Calculated properties

| formula | symmetry | system | method | remark | result |
|---|---|---|---|---|---|
| tetragonal hafnium palladium germanide (Hf₂PdGe₂) | P4/mbm | Al atom occupying a Ge lattice site, 1 of 12 replaced | r2SCAN+D3(BJ) | - | substitution energy 0.16 eV |
| rhombohedral ThCdNAs | R3̄m | S atom occupying a N lattice site, 1 of 8 replaced | PET-OMat-S+D3(BJ) (machine-learned potential) | - | substitution energy 0.29 eV |
| trigonal intermetallic Mg₃RhCu₂ | P3̄m1 | - | BEEF-vdW | - | density of states within about 0.2 eV of the Fermi level 0.388 states/eV per atom |
| orthorhombic Nb₂C (diniobium carbide) | Pbcn | Ta atom occupying a Nb lattice site, 1 of 16 replaced | r2SCAN+SOC | - | density of states within about 0.4 eV of the Fermi level 0.465 states/eV per atom |
| tetragonal titanium antimonide (Ti₃Sb) | I4/mmm | Si atom occupying a Sb lattice site, 1 of 9 replaced | PBEsol | - | density of states within about 0.4 eV of the Fermi level 1.262 states/eV per atom; largest spin moment on one atom 0.000 μB |
| tetragonal intermetallic CeNiGa₆ | P4/mmm | neutral missing Ce atom, relative to the pure elements, supercell of 32 atoms | MACE-MPA-0 (machine-learned potential) | - | defect formation energy 2.99 eV |
| monoclinic indium gallium aluminum nitride (InGa₃Al₂N₆) | C2 | (100)-oriented surface, 14.4 Å thick film | r2SCAN+D3(BJ) | doubtful: it includes the strain energy of another functional's geometry | surface energy 2.38 J/m2 |
| orthorhombic intermetallic ScZnSn(100) slab | Pnma | 13.3 Å thick film | HSEsol | - | density of states within about 0.2 eV of the Fermi level 0.410 states/eV per atom |